| Formula | Symmetry | Theory | Remark | Result |
|---|---|---|---|---|
| La2CoSb3 | P-1, triclinic | r2SCAN+rVV10 | - | enthalpy of formation -0.98 eV/atom |
| LaFe2Ge2 | I4/mmm | DFT-r2SCAN | - | maximum atomic magnetic moment μ_max 2.86 Bohr magnetons; magnetization 0.69 T; unsigned degree of spin polarisation at E_F 41 %; E(lowest non-FM order) − E(FM) 12 meV per magnetic atom |
| Mn2Au3Sb3 | C2/m | r2SCAN+rVV10 | - | mass density 10.33 g/cm^3; E_hull (compound itself excluded from the hull) 77 meV per atom; cohesion energy 3.47 eV/atom; N(E_F) 0.32 per eV per atom |
| Ni2Pd3 | P4/mmm, tetragonal | PBEsol+DMFT at 600 K with a fixed double counting | - | percentage of magnetic-ion-derived states at the poorer edge of the DMFT gap E_g, reported as 0 if E_g is zero or set by a wide band 0.00 % |
| (20-1) MoO2Cl surface | Cm, monoclinic | r2SCAN+rVV10 | - | surface energy γ 0.19 J/m^2 |
| HfTaW2 | R3m | DFT-r2SCAN | - | enthalpy of formation -0.12 eV/atom |
| Ba2Pd3Ge | R-3m, rhombohedral | r2SCAN-L | - | net magnetization 0.00 μB per atom |
| CaNdNi6 | P4/mmm, tetragonal | DFT-r2SCAN | - | atomic volume 16.0 Å^3/atom |
| NbSbO4 | P2_1/c, monoclinic | G₀W₀@r2SCAN | - | computed minimum direct gap minus fundamental gap from G0W0, excluding exciton binding 0.04 eV |
| Co2TaO6 | P-31m, trigonal | DFT-r2SCAN | - | maximum atomic magnetic moment μ_max 0.32 Bohr magnetons; magnetization 0.14 T; unsigned degree of spin polarisation at E_F 100 %; E(lowest non-FM order) − E(FM) 21 meV per magnetic atom |
| GaAsSe | Pbam, orthorhombic | DFT-r2SCAN | - | computed energy gap 1.66 eV |
| CuMnO2 | C2/c | r2SCAN+U | not an altermagnet | current spin polarization P (maximized over direction) 0.00 %; largest altermagnetic splitting between spin-up and spin-down bands 0.00 eV; average AM spin splitting 0.000 eV |